First-principles data

formula	case	theory	remark	result
Si(100)-(2×1):H with one H on each dimer atom	etch step (*Si)SiCl3 + Cl2(g) → *SiCl + SiCl4(g) (Cl2 breaking the last Si-Si back bond; once the site has reacted with 2 HCl), surface unit cell of 1.18 nm²	HSE06-D3(BJ)//r²SCAN+rVV10	not checked against measurements	ΔE_ads before reaction (negative if bound) -0.29 eV; energy of reaction at the most favorable site found, from isolated reactants to desorbed products -3.06 eV
α-cristobalite SiO₂ cut along the (101) plane and hydroxylated to 4.9 Q³ Si–OH groups per nm²	etch step (*O)SiF3 + HF(g) → *OH + SiF4(g) (HF breaking the last Si-O back bond), 1.63 nm² supercell	HSE06-D3(BJ)//r²SCAN+rVV10 with a ωB97M-V cluster correction	not checked against measurements	ΔE_ads prior to reaction (< 0 when bound) -0.57 eV; E_rxn (non-interacting products minus non-interacting reactants) 0.04 eV; energy change on forming the adsorbed products from the separated reactants -0.31 eV; desorption energy E_des of the volatile product 0.35 eV
otherwise H-covered Si(110)	reaction Ge2H6(g) → GeH3* + GeH3* (dissociative adsorption) at two bonded surface atoms (bare Ge and bare Ge), 1.25 nm² cell	RPBE//r²SCAN+rVV10	not checked against measurements	adsorption energy of the reactant before it reacts (negative values mean binding) 0.22 eV; reaction energy relative to the separated reactants, product at the best site found -0.90 eV